First-principles data

At the r²SCAN+rVV10 level, a loss peak (mostly the O-H stretch of hydrogen-bonded OH bonded to Si) in the infrared difference spectrum (after less before, reacting groups only, field normal to the surface, 20 cm-1 line width) of the step O-Hf(C5H5)(NMe2)2* → O-HfH(C5H5)(NMe2)* + MeN=CH2 (earlier: HfCp(NMe2)3 binds at O-H and loses NMe2 as HNMe2) on hydroxylated (101) face of α-cristobalite SiO$_{2}$ with 4.9 OH nm⁻² present as single silanols (A$_{cell}$ = 1.6 nm²) (remark: not checked against measurements; the product may have lower forms) shows an IR intensity loss per cell (equivalent single line of the same peak height) of 860 km/mol.